C on O's site next to W on Hf's site in monoclinic HfO2 (space group P21/c) (charge +1, spin 1/2, on the O site with 4 Hf at a mean 2.20 Å, about C1 symmetry, nucleus: Hf with 6 O at 2.03 to 2.23 Å and 1 C at 2.44 Å, 2.44 Å from the atom with the most spin) was studied in r2SCAN on HSE06 geometries (remark: hardly checked against measurements for such a metal; this charge is never the stable one; the isotropic part lacks core polarization), where its Hf-177 isotropic HFCC equals 37.3 MHz and its ¹⁷⁷Hf dipolar HFC A_dip (A∥ = A_iso + 2A_dip) equals 7.96 MHz.